DFT results

compound  case  functional  remark  result
Ru(MeCp)2 adsorbed on Ru(0001) precovered with 7.5 NH per nm²  lateral cell area: 1.59 nm²  RPBE//rev-vdW-DF2  the same calculation in rev-vdW-DF2 missed its lab check on clean surfaces; the layer has a lower arrangement that the search missed  E_ads (negative if bound) 0.31 eV
SiH₄ on Co/Si-terminated CoSi(100) with 3.4 preadsorbed CH₂CHCH₂ per nm²  lateral cell area: 1.17 nm²  RPBE//rev-vdW-DF2  the same calculation in rev-vdW-DF2 missed its lab check on clean surfaces; the layer rearranges into a higher form than its reference, and a lower one may exist; it may split as it lands  E_ads (negative if bound) 0.23 eV; adsorption energy difference from the bare surface (positive if weaker) 0.74 eV